Calculated properties

X1-La2SiO5(100) on cubic Fe(110) by r²SCAN+rVV10 (remark: this method missed its lab check) -> zero-frequency relative permittivity of the film's bulk crystal in the out-of-plane direction 13.4, optical dielectric constant of the film's bulk crystal along the film normal 3.68
Ta2Ni on GaSb(110) by r²SCAN -> interface energy E_int 0.83 J/m^2
Fm-3m Pt(100) on R-3m Ba2NF(10-14) by r²SCAN+rVV10 with HSE06 band edges (remark: this method failed a lab check: a barrier's change between two metals on one substrate) -> Ec − EF at the interface 1.24 eV, EF − Ev at the interface 0.59 eV
InGaP2(110) contacted by Sc3CoC4 by r²SCAN -> interface energy E_int -0.02 J/m^2
Fe(110) coating on GaN(11−20) (wurtzite type) by r²SCAN+rVV10 (remark: this method failed its lab check) -> reversible work per unit area to separate the interface into two free surfaces 2.65 J/m^2, adhesion energy Wad (capped at twice the metal's surface energy) 2.65 J/m^2, Young–Dupré contact angle 94 degrees
Ca(111) coating on V-ended V3Si(001) (A15 type) by r²SCAN+rVV10 -> reversible work per unit area to separate the interface into two free surfaces 2.09 J/m^2, Young–Dupré contact angle 0 degrees, metal–substrate distance 2.04 angstrom
bct Pa(110) on hexagonal LaZn5(0001) by r²SCAN+rVV10 -> work per unit area to separate the interface into two free surfaces 3.27 J/m^2, shortest nearest-neighbor distance across the interface 3.04 angstrom, Φ(Pa) − Φ(LaZn5) -0.97 eV
diamond(001) contacted by V3Sn by r²SCAN with HSE06 band edges (remark: this method failed its lab check) -> Ec − EF at the interface 3.77 eV, EF − Ev at the interface 1.53 eV
tetragonal Si3Ge(112) [diamond structure (110)] on trigonal Si3N4(10-10) by r²SCAN+rVV10 -> work per unit area to separate the interface into two free surfaces 2.49 J/m^2, shortest nearest-neighbor distance across the interface 1.73 angstrom, interfacial dipole energy 0.72 eV
SrGeO3/BiAlO3 heterostructure, (001) orientation, at the in-plane lattice constant of BiAlO3 by a dielectric-dependent hybrid+SOC (remark: this method failed a lab check: barrier for electrons) -> band offset CBM(BiAlO3) − CBM(SrGeO3) 1.316 eV
GaN/amorphous Ga0.9Ti0.1O1.55 interface by r²SCAN with hybrid band edges (remark: a learned potential made the glass; this method failed a lab check: barrier for electrons) -> ΔEc (Ga0.9Ti0.1O1.55 relative to GaN) 0.555 eV
Mo2N on InAlP2(110) by r²SCAN -> interface energy E_int 1.02 J/m^2